Calculated properties

BiNaF6 (R-3)
functional: an optimally tuned hybrid with spin-orbit coupling
calculated E_gap: 7.99 eV

CuIn31O32 (I4mm)
functional: r²SCAN
formation energy from the elements: -1.50 eV per atom

ordered Mg0.75Hg0.25S (I-42m)
functional: HSE06
calculated minimum direct energy gap: 3.20 eV
calculated electronic band gap E_g with SOC included: 3.17 eV

rock salt HfN (Fm-3m), (1 0 0) surface
functional: the study of adsorption in the RPA (on RPBE's orbitals and structures)
RPA energy of CO bound to a single surface atom minus that at its lowest-energy other site: 0.03 eV

Cs2OHCl (P2_1/m)
functional: r2SCAN+rVV10
compression modulus: 18 GPa

SnPtZr6 (Pm-3), (1 0 0) surface
functional: r²SCAN
surface energy γ: 1.71 J m-2

Bi2K3I6Br3 (P-3m1), (10-12) surface
functional: r2SCAN+rVV10
remark: perhaps lowered by a distortion
surface energy γ: 0.15 J m-2

Mo2CaO4 (I-4m2)
functional: r2SCANh
atomic volume: 11.9 Å³ per atom

wolframite TaInO4
functional: r²SCAN
calculated E_gap: 4.26 eV

ZrBi2O5 (Pnma), (0 0 1) surface
functional: r²SCAN
surface energy γ: 0.65 J m-2

Na4Ge2Te5 (P-1), (1 1 1) surface
functional: r2SCAN+rVV10
surface energy γ: 0.33 J m-2

CoHfSi (Pnma), (1 1 2) surface
functional: r²SCAN
surface energy γ: 2.33 J m-2

TiCaF5 (C2/c)
functional: r²SCAN
calculated density: 2.92 g/cm³
ΔE vs. competing phases: 2 meV per atom
cohesive energy E_c: 5.50 eV per atom

Ba4HgSn11O16 (Pm), (001) surface
functional: r²SCAN
surface energy γ: 0.38 J m-2

PbGe2I6 (R-3m), aluminum interstitial (Al_i)
functional: the study of a defect in DD-RSH-CAM (with r2SCAN+rVV10's lattice and size correction)
DD-RSH-CAM donor transition level below the conduction band minimum: 0.75 eV
acceptor charge transition level (CTL) of the defect above E_V in DD-RSH-CAM: 2.05 eV
deepest defect level from the nearest band edge (DD-RSH-CAM): 0.99 eV

Fe4Ni5 (I4/mmm)
functional: r²SCAN
magnetic moment: 1.64 μB/atom